Within r²SCAN, cubic Sc$_{2}$NiIr [#225] is found to have a net moment of 0.00 μB per atom.

Within r2SCAN+rVV10, LiBiO3 [Pnna] is found to have a density of 7.29 g/cm³, an energy above competing phases of 15 meV/atom and a cohesive energy of 3.93 eV/atom.

orthorhombic TiNi$_{14}$Si [#38] was studied in r²SCAN, where its shear modulus equals 82 GPa and its Young's modulus equals 218 GPa.

The (103) surface of Ni2Pt7 [I4/mmm] was studied in r²SCAN, where its surface energy equals 1.95 J/m².